1. bare MgO(100), ligand transfer O* + SiF4 → O-SiF3* + F*, which hands F to a top Mg atom (originally bonded to 5 O), 1.41 nm² cell: r²SCAN+rVV10 (remark: the saddle covers only a later part of the step; the saddle may be that of another motion) F-Mg distance at the transition state (a bond that the reaction forms) 2.03 Å, Si-O distance at the transition state (a bond that the reaction forms) 1.59 Å, Si-F distance at the transition state (a bond that the reaction breaks) 3.96 Å, lower bound on the transition state's imaginary frequency 27 cm-1